[PET-OMAD-S (machine-learned potential)] trigonal ScInAlN3 (space group P-3m1) (remark: without LO-TO splitting): maximum zone-center phonon frequency (no LO-TO splitting) = 683 cm-1
[HSE06] monoclinic In2SeS (space group P2/m): enthalpy of formation = -0.60 eV atom⁻¹
[PBEsol] hexagonal Zr6PtSb2 (space group P-62m), (11-20) biaxial strain, ε = +2.4% (remark: without LO-TO splitting): maximum zone-center phonon frequency (no LO-TO splitting) = 220 cm-1
[r2SCAN] tetragonal LuMgNO (space group P4/mmm), constrained to the LuFeNO lattice: lowest optical phonon frequency at Γ (imaginary shown as negative) = -59.22 cm-1
[HSE06+D3(BJ)] orthorhombic iodine trifluoride (space group Cmc21), pressurized to 4 GPa: calculated minimum direct band gap = 2.819 eV
[LDA] B2 cobalt aluminide (space group Pm-3m), (111) biaxial strain, ε = +1% (remark: without LO-TO splitting): maximum zone-center phonon frequency (no LO-TO splitting) = 356 cm-1
[r2SCAN] tetragonal SrCdIn2Sn (space group I4mm): density = 6.302 g/cm^3, average nearest-neighbor distance = 2.998 Å, unit cell dimension a = 4.891 Å, c-axis lattice parameter = 12.08 Å, mean distance between the cadmium site and the 5 closest atoms = 2.860 Å
[PET-OMAD-S (machine-learned potential)] trigonal BaSrCu2Zn2 (space group P-3m1): stiffness matrix element C44 = 13.91 GPa, Poisson's ratio ν_H in the Hill approximation = 0.332, longitudinal sound velocity v_l (polycrystalline) = 3.365 km/s, isotropic aggregate V_S = 1.686 km/s, Θ_D (elastic) = 195.0 K
[PBEsol] orthorhombic SrCaSn2O6 (space group Amm2): G_H = 71.29 GPa, E_Hill = 182.1 GPa, maximum zone-centre vibrational frequency of the computational cell = 662.0 cm-1, excess enthalpy over a mechanical mixture of Cmcm CaSnO3 and Cmcm SrSnO3 = 5.026 meV per atom, Poisson's ratio ν_H in the Hill approximation = 0.277, longitudinal sound velocity v_l (polycrystalline) = 6.186 km/s
[r2SCAN+D3(BJ)] In2B3N5 (space group I-4m2), at 2 GPa (remark: doubtful): low-frequency dielectric constant = 19.2
[PET-OMat-S (machine-learned potential)] CaMg3H4N4 (space group P2): Θ_D (elastic) = 595.6 K
[r2SCAN] ZrCuSiAs-type CeCuOSe (space group P4/nmm), constrained to the CeCuOTe lattice: total magnetic moment per atom = 0.25 μB/atom
[rev-vdW-DF2] tetragonal Rh6CuNiAl4 (space group I4/mmm) (remark: doubtful: it includes the strain energy of another functional's geometry): enthalpy of formation = -0.69 eV atom⁻¹
[SCAN+rVV10] tetragonal sodium tellurate (space group I-42m): enthalpy of formation = -1.48 eV atom⁻¹; vs expt.: Na2TeO4 (phase not stated): formation enthalpy -313 kcal/mol, or -1.94 eV/atom (298 K)
[r2SCAN] monoclinic Fr2Na3I2Cl3 (space group Cm): enthalpy of formation = -1.91 eV atom⁻¹
[HISS] NiInCu2 (space group I-4m2): cell volume per atom = 13.5 Å^3/atom